First-principles data

r²SCAN+rVV10 run on Tl8BaSnTe6 (space group I4/m, no. 87) finished: elastic shear modulus = 15 GPa, tensile modulus = 38 GPa
r²SCAN+U run on Ni3MoO6 (space group R-3, no. 148) finished: mean atomic volume = 11 A^3/atom